Simulation summary

crystal	system	functional	remark	surface stress along the cell's 5.18 Å edge (positive if tensile) [N/m]	surface stress perpendicular to the cell's 5.18 Å edge (positive if tensile) [N/m]	magnitude of the shear surface stress along the cell's 5.18 Å edge [N/m]
a free-standing (-101) film of 8 cation layers cut from monoclinic (P21/c) HfO2	with 2 × (O replaced by 2 F) on each face per 35 Å² cell	r²SCAN+rVV10	not checked against measurements	-0.99	-1.03	0.00